First-principles data

formula	system	method	remark	electric quadrupole coupling constant C_Q of the O-17 nucleus [MHz]
InGaZnO4 with an amorphous structure	O atom (bonded to 1 In, 2 Ga and 1 Zn; 3.18 Å from the defect) at an O vacancy holding one H (charge -1; as H on metal; the missing O was bonded to 2 In and 1 Zn; nearest metals In at 2.0 Å, In at 2.1 Å, Zn at 2.4 Å, Ga at 2.8 Å and Ga at 2.9 Å)	HSE06 on r²SCAN geometries	such values missed their lab check; a learned potential made the glass; metals trap two of the electrons, and in HSE06 such forms are almost never as stable as charge +1	-2.86